DFT results

crystal & case & functional & spin density integrated over the atom's Voronoi cell [electrons] \\
\hline
monoclinic HfO₂ & La atom occupying a Hf lattice site adjacent to a W atom occupying a Hf lattice site (LaHf–WHf), charge -1, spin 1, about C1 symmetry, nucleus: Hf with 7 O at 2.05 to 2.26 Å, 3.4 Å from the atom with the most spin & r2SCAN on HSE06 geometries & 0.006 \\